| Compound | Space group | Method | Result |
|---|---|---|---|
| tetragonal La2Ir3AuSi4 | P-4m2 | r2SCAN meta-GGA | colour CIELAB (L*) 73; colour CIELAB (a*) 3; colour CIELAB (b*) 11; colour CIELAB (C*) 11 |
| triclinic CoTcO4Br | P-1 | r2SCAN+U+rVV10 | electron effective mass 18.00 electron masses |
| orthorhombic Sr2Zn3In | Fmmm | r2SCAN meta-GGA | interband ε2 (0.5 eV) 75; interband ε2 (0.75 eV) 32; interband ε2 (1 eV) 27; interband ε2 (1.25 eV) 25; interband ε2 (1.5 eV) 19; interband ε2 (2 eV) 5.6 |
| monoclinic BaFeCr2O8 | C2/m | r2SCAN+U | hole mass (along b) 1.7 m_e; hole mass (at 2° from a) 10 m_e |